First-principles data

amorphous In-Ga-Zn oxide (In:Ga:Zn = 2:1:1), Ga atom (bonded to 4 O; 3.32 Å from the defect) at an O vacancy (charge 0; the missing O was bonded to 3 In and 1 Zn; nearest metals In at 1.8 Å, In at 2.0 Å, Zn at 2.1 Å, In at 2.6 Å and Ga at 3.3 Å) by LAK on r2SCAN geometries (remark: such values missed their lab check; a learned potential made the glass; the sign means little, as η is near 1) => ⁷¹Ga quadrupolar coupling constant C_Q 10.2 MHz
baddeleyite (ZrO2), titanium interstitial, with the pure elements as reservoirs by hybrid DFT (HSE06) (remark: a lower state may be missing; a hybrid suits this metal reservoir poorly; not checked against measurements) => E_form (E_F at midgap) -1.19 eV, most stable charge state with the Fermi level at midgap 3 e, E_f(q = +4, E_F = E_VBM) -11.63 eV, E_f(q = +3, E_F = E_VBM) -9.09 eV, E_f(q = +2, E_F = E_VBM) -5.86 eV, E_f(q = +1, E_F = E_VBM) -1.76 eV
cyclo[CH2CH2CH2CH2CH2] surface species on ruthenium (0001) by rev-vdW-DF2 => change in zero-point vibrational energy (ZPVE) upon adsorption -0.08 eV, net Bader charge of the adsorbate 0.01 e, ΔWF on adsorption, 1.02 nm² per adsorbate -0.78 eV, highest harmonic vibrational frequency of the adsorbate 2999 cm^-1
SiH4 adsorbed on Ge(111), with one Cl on each top Ge atom, coverage 0.80 per nm², intact by rev-vdW-DF2//r2SCAN+rVV10 (remark: not checked against measurements) => E_slab+ads − E_slab − E_ads,free -0.14 eV
gaseous CrBr2, name: chromium dibromide by ωB97X-D3(BJ) => Hirshfeld charge q(Cr) 0.53 e, Hirshfeld charge on each Br atom -0.27 e, Hirshfeld spin population on the Cr atom 3.92, Hirshfeld spin population per Br atom 0.04
non-crystalline Al2O3 with 7.2 surface OH groups per square nanometer, reaction O-H* + Mo(PhEt)2 → O-Mo(PhEt)(PhEt·H)* (Mo(PhEt)2 = bis(ethylbenzene)molybdenum) at a full inhibitor layer of acetylacetone (enol) (bound by Hacac + OH* → C5H7O2* + H2O; 3.6 per nm²), less one molecule per cell,, 1.11 nm² cell, gas at 10 Pa by transition-state theory on optB88-vdW//r2SCAN+rVV10 (remark: not checked against measurements; a lower path may exist; an unconfirmed saddle; crowded by its periodic images; one patch of a glass that a learned potential made; the slab has a lower form; with estimated vibrations) => log10 k_fwd (k_fwd in s⁻¹, adsorbed reactant) at 250 °C -16.0
low-density a-InGaZnO4 (ρ = 5.53 g/cm³), O atom (bonded to 3 In and 1 Zn; 3.20 Å from the defect) at an O vacancy holding two H (charge 0; as two H on metals; the missing O was bonded to 1 In, 1 Ga and 1 Zn; nearest metals Zn at 2.6 Å, In at 2.6 Å, Ga at 2.7 Å, Zn at 2.9 Å and Zn at 3.2 Å) by DFT (r2SCAN) (remark: not checked against measurements; a learned potential made the glass; with the core hole its sign may differ) => initial-state O 1s core-level binding energy shift relative to the O average in the defect-free film -0.53 eV, initial-state contribution to the O 1s binding energy shift, referenced to the same atom with no defect present -0.26 eV
the reaction SiBrCl* → SiCl* + Br* on Si-terminated Mo3Si(110) by rev-vdW-DF2 => d_TS(Si-Br), breaking bond 2.94 Å, magnitude of the imaginary vibrational wavenumber at the saddle point, slab kept rigid 140 cm^-1, net Bader charge on the adsorbate in the activated complex -0.49 e, ZPVE correction to the forward barrier height -0.02 eV